tin on the zinc site near the interface of a-Al₂O₃ on a-InGaZn₄O₇ (interface 2, depth 0.3 Å into a-Al₂O₃, 3 oxygen neighbors) was studied in DFT (r2SCAN) (remark: one site in one model; the same calculation in HSE06 missed its lab check), where its thermodynamic transition level ε(+2/0) relative to the valence band maximum of amorphous InGaZn₄O₇ equals 1.01 eV.
C_O + H near the interface of amorphous HfO₂ on amorphous InGaZn₄O₇ (z = 0.2 Å into amorphous HfO₂, with z = 0 at interface 1) was studied in DFT (r2SCAN) (remark: one site in one model; one charge is only metastable; the glass itself may hold the carrier; the passivant doesn't stay bonded at the defect; includes a wider rearrangement of the stack; the same calculation in HSE06 missed its lab check), where its thermodynamic transition level ε(+5/+1) relative to the valence band maximum of amorphous InGaZn₄O₇ equals 1.98 eV, its thermodynamic transition level ε(+4/+3) relative to the valence band maximum of amorphous InGaZn₄O₇ equals 1.40 eV, its thermodynamic transition level ε(+3/+2) relative to the valence band maximum of amorphous InGaZn₄O₇ equals 2.05 eV and its thermodynamic transition level ε(+2/+1) relative to the valence band maximum of amorphous InGaZn₄O₇ equals 1.55 eV.